Computed values

[DFT (r2SCAN)] Ag2In3Sn4 [No. 12]: volume-normalized absorption cross section of a small nanosphere in water (400–700 nm) = 8.1 μm²/μm³, volume-normalized absorption cross section of a small nanosphere in water (700–1350 nm) = 1.7 μm²/μm³
[DFT (r2SCAN)] ScMgZn4 [P6/mmm]: volume-normalized absorption cross section of a small nanosphere in water (400–700 nm) = 15 μm²/μm³, volume-normalized absorption cross section of a small nanosphere in water (700–1350 nm) = 7.1 μm²/μm³
[DFT (r2SCAN)] TiPH [No. 187]: volume-normalized absorption cross section of a small nanosphere in water (400–700 nm) = 14 μm²/μm³, volume-normalized absorption cross section of a small nanosphere in water (700–1350 nm) = 2.4 μm²/μm³
[DFT (r2SCAN)] CaTiIr [No. 129]: volume-normalized absorption cross section of a small nanosphere in water (400–700 nm) = 17 μm²/μm³, volume-normalized absorption cross section of a small nanosphere in water (700–1350 nm) = 5.6 μm²/μm³
[DFT (r2SCAN)] Ba2Pt6AlP [R-3m]: volume-normalized absorption cross section of a small nanosphere in water (400–700 nm) = 15 μm²/μm³, volume-normalized absorption cross section of a small nanosphere in water (700–1350 nm) = 5.4 μm²/μm³
[r2SCAN+rVV10] La5CTe4 [No. 79]: volume-normalized absorption cross section of a small nanosphere in water (400–700 nm) = 9.4 μm²/μm³, volume-normalized absorption cross section of a small nanosphere in water (700–1350 nm) = 16 μm²/μm³
[DFT (r2SCAN)] AgIn2 [No. 141]: volume-normalized absorption cross section of a small nanosphere in water (400–700 nm) = 8.1 μm²/μm³, volume-normalized absorption cross section of a small nanosphere in water (700–1350 nm) = 1.7 μm²/μm³
[DFT (r2SCAN)] LaMgRhIn3 [Pmma]: volume-normalized absorption cross section of a small nanosphere in water (400–700 nm) = 15 μm²/μm³, volume-normalized absorption cross section of a small nanosphere in water (700–1350 nm) = 3.6 μm²/μm³
[DFT (r2SCAN)] Au5GaAl [Imma]: volume-normalized absorption cross section of a small nanosphere in water (400–700 nm) = 18 μm²/μm³, volume-normalized absorption cross section of a small nanosphere in water (700–1350 nm) = 2.1 μm²/μm³
[DFT (r2SCAN)] SrAu9Zn3 [No. 12]: volume-normalized absorption cross section of a small nanosphere in water (400–700 nm) = 25 μm²/μm³, volume-normalized absorption cross section of a small nanosphere in water (700–1350 nm) = 3.0 μm²/μm³
[DFT (r2SCAN)] Fe4Co [I4/m]: volume-normalized absorption cross section of a small nanosphere in water (400–700 nm) = 15 μm²/μm³, volume-normalized absorption cross section of a small nanosphere in water (700–1350 nm) = 5.8 μm²/μm³
[DFT (r2SCAN)] Nb14RuPt [No. 65]: volume-normalized absorption cross section of a small nanosphere in water (400–700 nm) = 12 μm²/μm³, volume-normalized absorption cross section of a small nanosphere in water (700–1350 nm) = 3.1 μm²/μm³
[DFT (r2SCAN)] LaMg2CuAu4 [No. 166]: volume-normalized absorption cross section of a small nanosphere in water (400–700 nm) = 20 μm²/μm³, volume-normalized absorption cross section of a small nanosphere in water (700–1350 nm) = 3.7 μm²/μm³
[r2SCAN+rVV10] Y6TeSe5 [No. 12]: volume-normalized absorption cross section of a small nanosphere in water (400–700 nm) = 46 μm²/μm³, volume-normalized absorption cross section of a small nanosphere in water (700–1350 nm) = 6.3 μm²/μm³
[DFT (r2SCAN)] SrMnGa2Ge [No. 123]: volume-normalized absorption cross section of a small nanosphere in water (400–700 nm) = 13 μm²/μm³, volume-normalized absorption cross section of a small nanosphere in water (700–1350 nm) = 4.8 μm²/μm³
[DFT (r2SCAN)] Dy3Zn11 [Immm]: volume-normalized absorption cross section of a small nanosphere in water (400–700 nm) = 15 μm²/μm³, volume-normalized absorption cross section of a small nanosphere in water (700–1350 nm) = 4.5 μm²/μm³
[DFT (r2SCAN)] Sm2CoGa8 [No. 123]: volume-normalized absorption cross section of a small nanosphere in water (400–700 nm) = 11 μm²/μm³, volume-normalized absorption cross section of a small nanosphere in water (700–1350 nm) = 3.9 μm²/μm³
[r2SCAN+rVV10] Sr2Ca4Sb3F2 [No. 139]: volume-normalized absorption cross section of a small nanosphere in water (400–700 nm) = 5.9 μm²/μm³, volume-normalized absorption cross section of a small nanosphere in water (700–1350 nm) = 6.1 μm²/μm³
[DFT (r2SCAN)] Heusler Au2ZrIn [Fm-3m]: volume-normalized absorption cross section of a small nanosphere in water (400–700 nm) = 15 μm²/μm³, volume-normalized absorption cross section of a small nanosphere in water (700–1350 nm) = 4.3 μm²/μm³
[DFT (r2SCAN)] ZrTi5 [No. 189]: volume-normalized absorption cross section of a small nanosphere in water (400–700 nm) = 12 μm²/μm³, volume-normalized absorption cross section of a small nanosphere in water (700–1350 nm) = 3.6 μm²/μm³
[DFT (r2SCAN)] Ti6MnAs2 [P-62m]: volume-normalized absorption cross section of a small nanosphere in water (400–700 nm) = 14 μm²/μm³, volume-normalized absorption cross section of a small nanosphere in water (700–1350 nm) = 3.9 μm²/μm³
[DFT (r2SCAN)] CaCuZnGa2 [I-4m2]: volume-normalized absorption cross section of a small nanosphere in water (400–700 nm) = 23 μm²/μm³, volume-normalized absorption cross section of a small nanosphere in water (700–1350 nm) = 5.9 μm²/μm³
[DFT (r2SCAN)] Rh2ZnSi [No. 123]: volume-normalized absorption cross section of a small nanosphere in water (400–700 nm) = 17 μm²/μm³, volume-normalized absorption cross section of a small nanosphere in water (700–1350 nm) = 6.4 μm²/μm³
[DFT (r2SCAN)] Y3ZrAl8 [No. 160]: volume-normalized absorption cross section of a small nanosphere in water (400–700 nm) = 12 μm²/μm³, volume-normalized absorption cross section of a small nanosphere in water (700–1350 nm) = 3.6 μm²/μm³